Calculations on Cl at the fcc Cu Σ17(410)[001] symmetric tilt grain boundary (substituting on the most open Cu site, one solute atom per 0.79 nm²) with r2SCAN meta-GGA (remark: this method missed its lab check) yield a solute binding energy relative to a substitutional site in bulk Cu, negative if bound of -1.18 eV.